Computed values

According to r²SCAN shifted to the HSE06 gap, Y2MgRhO6 [R3] has a refractive index n (λ → ∞) of 2.32, an ε∞ of 5.37, a refractive index n (λ = 589 nm) of 2.09, a Δn (long-wavelength limit) of 0.275, a refractive-index anisotropy at 589 nm of 1.098 and a direct absorption onset at α = 1 μm⁻¹ of 1.67 eV. At the r²SCAN+U shifted to the HSE06 gap level, KCoScF6 [P312] shows a refractive index n (λ → ∞) of 1.43, an ε∞ of 2.05, a refractive index n (λ = 589 nm) of 1.44, a Δn (long-wavelength limit) of 0.027, a refractive-index anisotropy at 589 nm of 0.029 and an Abbe number (νd) of 75. According to r²SCAN shifted to the HSE06 gap, CaCu2S2 [I41/amd] has a refractive index n (λ → ∞) of 2.43, an ε∞ of 5.89, a refractive index n (λ = 589 nm) of 2.61, a Δn (long-wavelength limit) of 0.010, a refractive-index anisotropy at 589 nm of 0.054 and an Abbe number (νd) of 8.5. According to r²SCAN+U shifted to the HSE06 gap, Cu2NiF6 [C2/m] has a refractive index n (λ → ∞) of 1.57, an ε∞ of 2.45, a refractive index n (λ = 589 nm) of 1.58, a Δn (long-wavelength limit) of 0.094, a refractive-index anisotropy at 589 nm of 0.102 and an Abbe number (νd) of 49. At the r²SCAN+rVV10 shifted to the HSE06 gap level, LiHgNpCl6 [P312] shows a refractive index n (λ → ∞) of 2.03, an ε∞ of 4.11, a refractive index n (λ = 589 nm) of 2.61, a Δn (long-wavelength limit) of 0.035, a refractive-index anisotropy at 589 nm of 0.162 and a direct absorption onset at α = 1 μm⁻¹ of 1.88 eV. According to r²SCAN+rVV10 shifted to the HSE06 gap, RbCeTiS4 [P21/m] has a refractive index n (λ → ∞) of 2.11, an ε∞ of 4.45, a refractive index n (λ = 589 nm) of 2.18, a Δn (long-wavelength limit) of 0.127, a refractive-index anisotropy at 589 nm of 0.157 and an Abbe number (νd) of 19. At the r²SCAN+rVV10 shifted to the HSE06 gap level, Ba2CaP2 [P21/c] shows a refractive index n (λ → ∞) of 2.62, an ε∞ of 6.85, a refractive index n (λ = 589 nm) of 3.07, a Δn (long-wavelength limit) of 0.077, a refractive-index anisotropy at 589 nm of 0.120 and a direct absorption onset at α = 1 μm⁻¹ of 2.31 eV. According to r²SCAN shifted to the HSE06 gap, TlAg2(CO3)2 [P-1] has a refractive index n (λ → ∞) of 3.13, an ε∞ of 9.79, a refractive index n (λ = 589 nm) of 1.39, a Δn (long-wavelength limit) of 2.269, a refractive-index anisotropy at 589 nm of 0.902 and a direct absorption onset at α = 1 μm⁻¹ of 0.96 eV. At the r²SCAN shifted to the HSE06 gap level, monoclinic GdAl3(BO3)4 [C2] shows a refractive index n (λ → ∞) of 1.68, an ε∞ of 2.84, a refractive index n (λ = 589 nm) of 1.69, a Δn (long-wavelength limit) of 0.067, a refractive-index anisotropy at 589 nm of 0.069 and an Abbe number (νd) of 95. According to r²SCAN shifted to the HSE06 gap, GaAl3N4 [Cm] has a refractive index n (λ → ∞) of 2.05, an ε∞ of 4.20, a refractive index n (λ = 589 nm) of 2.09, a Δn (long-wavelength limit) of 0.035, a refractive-index anisotropy at 589 nm of 0.039 and an Abbe number (νd) of 40. At the r²SCAN+rVV10 shifted to the HSE06 gap level, RbTl2YCl6 [R3] shows a refractive index n (λ → ∞) of 1.79, an ε∞ of 3.22, a refractive index n (λ = 589 nm) of 1.83, a Δn (long-wavelength limit) of 0.028, a refractive-index anisotropy at 589 nm of 0.031 and an Abbe number (νd) of 29. At the r²SCAN+rVV10 shifted to the HSE06 gap level, C10H10Cd2N4O10 [P21/c] shows a refractive index n (λ → ∞) of 1.73, an ε∞ of 2.98, a refractive index n (λ = 589 nm) of 1.76, a Δn (long-wavelength limit) of 0.245, a refractive-index anisotropy at 589 nm of 0.271 and an Abbe number (νd) of 33. At the r²SCAN+U shifted to the HSE06 gap level, LiBiNiF6 [P42nm] shows a refractive index n (λ → ∞) of 1.63, an ε∞ of 2.65, a refractive index n (λ = 589 nm) of 1.65, a Δn (long-wavelength limit) of 0.038, a refractive-index anisotropy at 589 nm of 0.038 and an Abbe number (νd) of 43. At the r²SCAN shifted to the HSE06 gap level, Ba2Ti7O16 [R-3] shows a refractive index n (λ → ∞) of 2.38, an ε∞ of 5.69, a refractive index n (λ = 589 nm) of 2.49, a Δn (long-wavelength limit) of 0.113, a refractive-index anisotropy at 589 nm of 0.128 and an Abbe number (νd) of 19. At the r²SCAN shifted to the HSE06 gap level, Ag2GaBSe4 [I-4] shows a refractive index n (λ → ∞) of 2.73, an ε∞ of 7.43, a refractive index n (λ = 589 nm) of 3.05, a Δn (long-wavelength limit) of 0.061, a refractive-index anisotropy at 589 nm of 0.029 and a direct absorption onset at α = 1 μm⁻¹ of 2.10 eV. At the r²SCAN shifted to the HSE06 gap level, BaNb3O7N [Cm] shows a refractive index n (λ → ∞) of 2.19, an ε∞ of 4.79, a refractive index n (λ = 589 nm) of 2.29, a Δn (long-wavelength limit) of 0.153, a refractive-index anisotropy at 589 nm of 0.199 and a direct absorption onset at α = 1 μm⁻¹ of 2.85 eV. At the r²SCAN shifted to the HSE06 gap level, AcZn2VN4 [I-42m] shows a refractive index n (λ → ∞) of 2.70, an ε∞ of 7.31, a refractive index n (λ = 589 nm) of 2.91, a Δn (long-wavelength limit) of 0.048, a refractive-index anisotropy at 589 nm of 0.009 and a direct absorption onset at α = 1 μm⁻¹ of 2.74 eV. At the r²SCAN+rVV10 shifted to the HSE06 gap level, K2CaUSe4 [P2/m] shows a refractive index n (λ → ∞) of 2.13, an ε∞ of 4.54, a refractive index n (λ = 589 nm) of 2.23, a Δn (long-wavelength limit) of 0.147, a refractive-index anisotropy at 589 nm of 0.210 and a direct absorption onset at α = 1 μm⁻¹ of 2.81 eV. At the r²SCAN+U+rVV10 shifted to the HSE06 gap level, Hg3VO2F6 [C2/m] shows a refractive index n (λ → ∞) of 1.82, an ε∞ of 3.32, a refractive index n (λ = 589 nm) of 1.86, a Δn (long-wavelength limit) of 0.217, a refractive-index anisotropy at 589 nm of 0.245 and a direct absorption onset at α = 1 μm⁻¹ of 3.15 eV. According to r²SCAN shifted to the HSE06 gap, Ba2P2O7 [P1] has a refractive index n (λ → ∞) of 1.67, an ε∞ of 2.77, a refractive index n (λ = 589 nm) of 1.68, a Δn (long-wavelength limit) of 0.038, a refractive-index anisotropy at 589 nm of 0.040 and an Abbe number (νd) of 71. According to r²SCAN+U shifted to the HSE06 gap, (VO)2P2O7 [Pbcn] has a refractive index n (λ → ∞) of 1.87, an ε∞ of 3.49, a refractive index n (λ = 589 nm) of 1.90, a Δn (long-wavelength limit) of 0.275, a refractive-index anisotropy at 589 nm of 0.300 and an Abbe number (νd) of 32. At the r²SCAN shifted to the HSE06 gap level, CaGa2As2 [R-3m] shows a refractive index n (λ → ∞) of 3.46, an ε∞ of 12.0, a refractive index n (λ = 589 nm) of 4.03, a Δn (long-wavelength limit) of 0.232, a refractive-index anisotropy at 589 nm of 0.089 and a direct absorption onset at α = 1 μm⁻¹ of 0.87 eV. At the r²SCAN shifted to the HSE06 gap + SOC level, CdPb2O2At2 [C2/m] shows a refractive index n (λ → ∞) of 2.68, an ε∞ of 7.20, a refractive index n (λ = 589 nm) of 3.17, a Δn (long-wavelength limit) of 0.291, a refractive-index anisotropy at 589 nm of 0.675 and a direct absorption onset at α = 1 μm⁻¹ of 2.03 eV. At the r²SCAN shifted to the HSE06 gap level, MgAl2O4 [R3m] shows a refractive index n (λ → ∞) of 1.67, an ε∞ of 2.78, a refractive index n (λ = 589 nm) of 1.68, a Δn (long-wavelength limit) of 0.000, a refractive-index anisotropy at 589 nm of 0.000 and an Abbe number (νd) of 78. When MgAl2O4 (Fd-3m) is measured, the electronic permittivity is 3 (square of refractive index). When MgAl2O4 (cubic spinel, Fd-3m) is measured, the refractive index is 1.72 (ceramic).